First-principles data

Pt10NiPd (space group Cm) | MACE-MPA-0 (machine-learned potential) | elastic Debye temperature θ_D: 195.0 K
Cr2Ag2SbS6(010) surface (space group No. 12), thickness t = 5.4 Å | DFT-LDA | ionization energy: 5.3 eV
Ag2CdI4 (space group I-42m) | DFT (PBEsol) | average volume per atom: 36 Å³/atom
BaFe2B2O7 (space group R32) | r2SCAN meta-GGA (remark: not the ground state) | highest spin magnetic moment among all atomic sites: 4.082 μ_B